With r²SCAN+rVV10, we obtain for the (011) face of NiTe3 (No. 58) (ISPIN = 1) a γ_surf of 0.40 J/m².
Calculations on the (10-13) face of VNi2Be (No. 194) (ISPIN = 1) with PBEsol yield a γ_surf of 2.61 J/m².
With r2SCAN, we obtain for the (101) face of tetrataenite (FeNi) a γ_surf of 2.34 J/m².
With r²SCAN+rVV10, we obtain for the (001) surface of NaBa3Hf3O8F3 (P4/nmm) a γ_surf of 0.49 J/m².
With r2SCAN, we obtain for the (100) face of Zr24GeO47 (No. 1) a γ_surf of 1.41 J/m².
With r²SCAN+rVV10, we obtain for the (110) face of CuAu2TaTe4 (No. 28) a γ_surf of 0.48 J/m².
Calculations on the (001) face of WCoNi2 (No. 139) with r2SCAN yield a γ_surf of 3.03 J/m².
With r2SCAN, we obtain for the (001) face of BiGaO3 (No. 54) a γ_surf of 0.66 J/m².
Calculations on the (0001) face of CsPa3O2N4 (No. 164) with r²SCAN+rVV10 yield a γ_surf of 0.55 J/m².
With r2SCAN, we obtain for the (012) surface of FeRuIrGe (P21/m) a γ_surf of 1.74 J/m².
With r2SCAN, we obtain for the (21-30) face of β-silver iodide a γ_surf of 0.11 J/m².
Calculations on the (114) face of Hf4ZnGa11 (No. 99) with r2SCAN yield a γ_surf of 1.22 J/m².
Calculations on the (100) face of Ba2SrB2N4 (No. 227) with r2SCAN (remark: may be polar) yield a γ_surf of 1.26 J/m².
With r²SCAN+rVV10, we obtain for the (10-12) face of Pd2Bi (No. 194) a γ_surf of 0.83 J/m².
Calculations on the (10-14) face of Pb3ZnTi4O12 (No. 146) with r2SCAN yield a γ_surf of 0.61 J/m².
Calculations on the (130) face of Ba2ScIrO3 (No. 63) with r2SCAN yield a γ_surf of 0.75 J/m².